Calculated properties

rubidium barium cadmium sulfide (Rb2BaCd2S4) in C2/m by HSE06 → average distance from the Rb site to its 14 nearest neighbors 3.864 Å